DFT results

We ran DFT-PBEsol on tetragonal ZnAuMn$_{2}$ (space group P4/mmm) and found that its E$_{f}$ is 0.07 eV per atom.
When tetragonal NbSrO$_{2}$S (space group P4/mmm) is calculated with MACE-MPA-0 (machine-learned potential), the B$_{0}$ is 120 GPa.
We ran DFT-PBE on rock-salt VN (space group Fm$\bar{3}$m) and found that its E$_{f}$ is -0.99 eV per atom. As measured, it has a formation enthalpy of -217.3 kJ/mol (B1).
We ran DFT-r2SCAN on rhombohedral NbTiC$_{2}$ (space group R$\bar{3}$m) and found that its mean density of states in a window of roughly ±0.2 eV centred on E$_{F}$ is 0.289 states/eV per atom.